Calculated properties

* orthorhombic K₃Cu₅Se₅ (C222₁), wavelength: 633, thickness: 10: r²SCAN+rVV10, for the best-conducting or the mean polarisation energy of the lowest plasmon for the best-conducting or the mean polarisation 1.92 eV
* monoclinic Ni₂V₈O₁₅ (C2/c): r²SCAN, for the best-conducting or the mean polarisation (remark: above a zero of ε1 at 0.29 eV that is too damped to count) energy of the lowest plasmon for the best-conducting or the mean polarisation 11.22 eV
* Sr2NbWO5N (Pmmm), wavelength: 633, thickness: 10: r²SCAN, for the best-conducting or the mean polarisation energy of the lowest plasmon for the best-conducting or the mean polarisation 2.27 eV
* cubic TbCu₄Au (F4̄3m): r²SCAN, for the best-conducting or the mean polarisation (remark: above a zero of ε1 at 1.64 eV that is too damped to count) energy of the lowest plasmon for the best-conducting or the mean polarisation 10.26 eV
* rhombohedral Ba₃La₂Ge₂Te₄ (R3m): r²SCAN+rVV10, for the best-conducting or the mean polarisation (remark: above a zero of ε1 at 0.65 eV that is too damped to count) energy of the lowest plasmon for the best-conducting or the mean polarisation 10.96 eV
* orthorhombic LiIn₂Ga₄ (Fmmm): r²SCAN, for the best-conducting or the mean polarisation energy of the lowest plasmon for the best-conducting or the mean polarisation 12.61 eV
* hexagonal Mg₅Hg₃ (P6₃/mcm): r²SCAN, for the best-conducting or the mean polarisation energy of the lowest plasmon for the best-conducting or the mean polarisation 10.13 eV
* Li3SnGe2 (I41/a): r²SCAN, for the best-conducting or the mean polarisation (remark: above a zero of ε1 at 0.28 eV that is too damped to count) energy of the lowest plasmon for the best-conducting or the mean polarisation 14.13 eV
* In2GaO4 (Fd-3m): r²SCAN+rVV10, for the best-conducting or the mean polarisation energy of the lowest plasmon for the best-conducting or the mean polarisation 1.96 eV
* hexagonal Ta₃NbN₆ (P6₃/mcm): r²SCAN+rVV10, for the best-conducting or the mean polarisation energy of the lowest plasmon for the best-conducting or the mean polarisation 1.05 eV
* Zr3Al3C5 (P63/mmc), wavelength: 690, thickness: 10: r²SCAN+rVV10, for the best-conducting or the mean polarisation energy of the lowest plasmon for the best-conducting or the mean polarisation 1.08 eV, photon energy at which transitions between bands give an ε2 of 1 for the best-conducting or the mean polarisation 1.21 eV
* orthorhombic In₃SnO₆ (Ibca): r²SCAN, for the best-conducting or the mean polarisation energy of the lowest plasmon for the best-conducting or the mean polarisation 1.80 eV
* purple plague (AuAl₂) (Fm3̄m): r²SCAN, for the best-conducting or the mean polarisation energy of the lowest plasmon for the best-conducting or the mean polarisation 2.23 eV
* monoclinic Y₉Sn₄Se₁₀ (C2/m): r²SCAN, for the best-conducting or the mean polarisation (remark: above a zero of ε1 at 1.20 eV that is too damped to count) energy of the lowest plasmon for the best-conducting or the mean polarisation 16.14 eV
* cubic LiTe₃ (Im3̄m), wavelength: 633, thickness: 10: r²SCAN+rVV10, for the best-conducting or the mean polarisation energy of the lowest plasmon for the best-conducting or the mean polarisation 3.79 eV
* K6MgAu8 (Immm): r²SCAN+rVV10, for the best-conducting or the mean polarisation energy of the lowest plasmon for the best-conducting or the mean polarisation 6.97 eV
* cubic Mg₂ZrIr (Fm3̄m): r²SCAN, for the best-conducting or the mean polarisation (remark: above a zero of ε1 at 0.65 eV that is too damped to count) energy of the lowest plasmon for the best-conducting or the mean polarisation 8.81 eV
* monoclinic Ir₄Si₅ (P2₁/m): r²SCAN, for the best-conducting or the mean polarisation (remark: above a zero of ε1 at 1.30 eV that is too damped to count) energy of the lowest plasmon for the best-conducting or the mean polarisation 22.34 eV
* hexagonal ScCu₃Ga₂ (P6₃/mmc): r²SCAN, for the best-conducting or the mean polarisation (remark: above a zero of ε1 at 2.85 eV that is too damped to count) energy of the lowest plasmon for the best-conducting or the mean polarisation 14.22 eV
* orthorhombic Tb₃PS₂ (Immm), wavelength: 555, thickness: 200: PBEsol, for the best-conducting or the mean polarisation energy of the lowest plasmon for the best-conducting or the mean polarisation 2.00 eV
* V2N (P42/mnm): r²SCAN, for the best-conducting or the mean polarisation (remark: above a zero of ε1 at 0.89 eV that is too damped to count) energy of the lowest plasmon for the best-conducting or the mean polarisation 13.90 eV
* rhombohedral ScInO (R3̄m): r²SCAN, for the best-conducting or the mean polarisation (remark: above a zero of ε1 at 1.32 eV that is too damped to count) energy of the lowest plasmon for the best-conducting or the mean polarisation 12.60 eV
* rhombohedral SrTi₃N₄ (R3̄m): r²SCAN, for the best-conducting or the mean polarisation energy of the lowest plasmon for the best-conducting or the mean polarisation 1.82 eV
* orthorhombic Mg₃Zr₉C₂N₁₀ (Cmmm): r²SCAN, for the best-conducting or the mean polarisation (remark: above a zero of ε1 at 2.00 eV that is too damped to count) energy of the lowest plasmon for the best-conducting or the mean polarisation 14.22 eV